BaCa3Pd in Pm-3m, Ni incorporated on the Pd sublattice, 1 out of 8
functional: PET-OMat-S (machine-learned potential)
substitutional energy: 1.3 eV